Computed values

At the transition-state theory on ωB97M-V//r²SCAN+rVV10 level, tetrakis(dimethylamido)titanium adsorbed on amorphous Si3N4, surface groups: 4.3 NH2/nm² + 4.3 NH/nm² (supercell area 1.16 nm², p_gas = 10 Pa) (remark: not checked against measurements; one patch of a glass that a learned potential made; the slab has a lower form) shows a log10 of the equilibrium site occupancy (fraction of sites) by the intact molecule at 250 °C, neglecting reactions of -5.5.
According to transition-state theory on HSE06-D3(BJ)//r²SCAN+rVV10, tetrakis(dimethylamido)hafnium adsorbed on a full inhibitor layer of butylphosphonic acid (bound by BuPO3H2 + OH* → PC4H10O3* + H2O; 4.7 per nm²), less one molecule per cell, on amorphous Ta2O5 with 4.7 OH per nm² (1.27 nm² cell, gas at 10 Pa) (remark: not checked against measurements; one patch of a glass that a learned potential made; the reference layer relaxed to a lower form; the slab has a lower form; with estimated vibrations) has a log10 of the equilibrium site occupancy (fraction of sites) by the intact molecule at 250 °C, neglecting reactions of -7.6.
At the transition-state theory on optB88-vdW//r²SCAN+rVV10 level, Mo(C6H6)2 adsorbed on a full inhibitor layer of acetic acid (bound by AcOH + OH* → C2H3O2* + H2O; 5.4 per nm²), less one molecule per cell, on amorphous Al2O3 with 7.2 OH per nm² (1.11 nm² cell, gas at 10 Pa) (remark: not checked against measurements; a structure isn't fully relaxed; one patch of a glass that a learned potential made; the reference layer relaxed to a lower form; the slab has a lower form; with estimated vibrations) shows a log10 of the equilibrium site occupancy (fraction of sites) by the intact molecule at 250 °C, neglecting reactions of -3.8.
At the transition-state theory on optB88-vdW//r²SCAN+rVV10 level, methoxo(methyl)bis(methylcyclopentadienyl)hafnium adsorbed on a full inhibitor layer of aniline (bound by aniline → C6H6N* + ½ H2; 1.9 per nm²) on bare (0001) face of ruthenium (supercell area 1.57 nm², p_gas = 10 Pa) (remark: not checked against measurements; with estimated vibrations) shows a log10 of the equilibrium site occupancy (fraction of sites) by the intact molecule at 250 °C, neglecting reactions of -4.2.
At the transition-state theory on optB88-vdW//r²SCAN+rVV10 level, bis(cyclopentadienyl)dimethylhafnium adsorbed on a full inhibitor layer of pyridine (bound by pyridine → C5H4N* + ½ H2; 4.7 per nm²) on bare (110) face of tungsten (supercell area 1.48 nm², p_gas = 10 Pa) (remark: not checked against measurements; with estimated vibrations) shows a log10 of the equilibrium site occupancy (fraction of sites) by the intact molecule at 250 °C, neglecting reactions of -6.9.
According to transition-state theory on r²SCAN+rVV10, MoCl5 adsorbed on a full inhibitor layer of methanethiol (bound by MeSH → CH3S* + ½ H2; 7.8 per nm²) on bare (110) face of molybdenum (supercell area 1.54 nm², p_gas = 10 Pa) (remark: not checked against measurements; each molecule is taken to wait as the bound ion; the adsorbed precursor is ionized, so this holds only at about one per cell; with estimated vibrations) has a log10 of the equilibrium site occupancy (fraction of sites) by the intact molecule at 400 °C, neglecting reactions of 0.0.
According to transition-state theory on r²SCAN+rVV10, (cyclopentadienyl)tris(dimethylamido)hafnium adsorbed on a full inhibitor layer of hexafluoroacetylacetone (enol) (bound by Hhfac + OH* → C5HO2F6* + H2O; 2.5 per nm²), less one molecule per cell, on amorphous HfO2 with 6.7 OH per nm² (1.19 nm² cell, gas at 10 Pa) (remark: not checked against measurements; one patch of a glass that a learned potential made; the reference layer relaxed to a lower form; with estimated vibrations) has a log10 of the equilibrium site occupancy (fraction of sites) by the intact molecule at 250 °C, neglecting reactions of -6.3.
At the transition-state theory on HSE06-D3(BJ)//r²SCAN+rVV10 level, tetrakis(dimethylamido)hafnium adsorbed on a full inhibitor layer of butyltrihydroxysilane (bound by Si(nBu)(OH)3 + H* → SiC4H11O2* + H2O; 2.8 per nm²) on non-crystalline SiO2 with 4.1 surface OH groups per square nanometer (supercell area 1.45 nm², p_gas = 10 Pa) (remark: not checked against measurements; one patch of a glass that a learned potential made; the slab has a lower form; with estimated vibrations) shows a log10 of the equilibrium site occupancy (fraction of sites) by the intact molecule at 250 °C, neglecting reactions of -6.8.
According to transition-state theory on rev-vdW-DF2//r²SCAN+rVV10, tricarbonyl(trimethylenemethane)ruthenium adsorbed on a full inhibitor layer of 3-hexyne (bound by hexyne → C6H9* + ½ H2; 2.8 per nm²) on bare TiN(100) slab (supercell area 1.78 nm², p_gas = 10 Pa) (remark: not checked against measurements; its electronic state is in doubt; with estimated vibrations) has a log10 of the equilibrium site occupancy (fraction of sites) by the intact molecule at 250 °C, neglecting reactions of -11.3.
At the transition-state theory on optB88-vdW//r²SCAN+rVV10 level, bis(ethylcyclopentadienyl)ruthenium adsorbed on a full inhibitor layer of butanethiol (bound by BuSH + OH* → C4H9S* + H2O; 5.2 per nm²), less one molecule per cell, on amorphous InGaZnO4 with 6.9 OH per nm² (1.16 nm² cell, gas at 10 Pa) (remark: not checked against measurements; one patch of a glass that a learned potential made; the slab has a lower form; with estimated vibrations) shows a log10 of the equilibrium site occupancy (fraction of sites) by the intact molecule at 250 °C, neglecting reactions of -5.7.
At the transition-state theory on r²SCAN+rVV10 level, (2,4-dimethylpentadienyl)(ethylcyclopentadienyl)ruthenium adsorbed on amorphous TiO2 with 4.1 OH per nm² (1.46 nm² cell, gas at 10 Pa) (remark: not checked against measurements; one patch of a glass that a learned potential made) shows a log10 of the equilibrium site occupancy (fraction of sites) by the intact molecule at 250 °C, neglecting reactions of -1.4.
At the transition-state theory on HSE06-D3(BJ)//r²SCAN+rVV10 level, MoOCl4 adsorbed on hydroxylated m-ZrO2(-111) slab carrying 4.5 bridging OH per nm² (supercell area 1.33 nm², p_gas = 10 Pa) (remark: not checked against measurements; includes a rearrangement of the surface) shows a log10 of the equilibrium site occupancy (fraction of sites) by the intact molecule at 250 °C, neglecting reactions of 0.0.
At the transition-state theory on rev-vdW-DF2//r²SCAN+rVV10 level, pyridine adsorbed on amorphous WO3 with 4.1 × 10¹⁴ OH/cm² (model of W native oxide) (supercell area 1.46 nm², p_gas = 10 Pa) (remark: not checked against measurements; one patch of a glass that a learned potential made) shows a log10 of the equilibrium site occupancy (fraction of sites) by the intact molecule at 250 °C, neglecting reactions of -3.6.
At the transition-state theory on optB88-vdW//r²SCAN+rVV10 level, pinacolborane adsorbed on bare (111) face of copper (supercell area 0.88 nm², p_gas = 10 Pa) (remark: not checked against measurements) shows a log10 of the equilibrium site occupancy (fraction of sites) by the intact molecule at 250 °C, neglecting reactions of -7.1.
According to transition-state theory on optB88-vdW//r²SCAN+rVV10, PCl3 adsorbed on bare Si(100), with buckled dimers (p(2×2)) (1.18 nm² cell, gas at 10 Pa) (remark: not checked against measurements) has a log10 of the equilibrium site occupancy (fraction of sites) by the intact molecule at 250 °C, neglecting reactions of -4.3.
According to transition-state theory on optB88-vdW//r²SCAN+rVV10, aniline adsorbed on clean (010) surface of orthorhombic NiSi (Pnma, b < a and b < c) (supercell area 1.13 nm², p_gas = 10 Pa) (remark: not checked against measurements; the slab has a lower form) has a log10 of the equilibrium site occupancy (fraction of sites) by the intact molecule at 250 °C, neglecting reactions of 0.0.